First-principles data

| Compound | Symmetry | Case | Theory | Result |
|---|---|---|---|---|
| titanium niobium nitride Ti₅NbN₆ | P3̄m1, #164 | +0.75% uniaxial deformation along [11̄00] | PBEsol | density of electronic states g(E) within roughly 0.4 eV on either side of the Fermi level 0.429 states/eV per atom; strain energy 0.699 meV atom⁻¹; uniaxial tensile stress (negative in compression) 3.140 GPa |
| Sn5CdO6 | Pm | - | r2SCAN+D3(BJ) | density of electronic states g(E) within roughly 0.4 eV on either side of the Fermi level 0.084 states/eV per atom |